trigonal BaMnP$_2$Se$_8$ (11-20) surface (P-3, trigonal), film thickness 9.1 Å | r2SCAN meta-GGA | largest local magnetic moment (spin contribution): 3.793 Bohr magnetons
orthorhombic CaPd$_2$Sn (Pmmn, orthorhombic) | PET-MAD-S 1.6 (machine-learned potential) | E$_f$: -0.75 eV/atom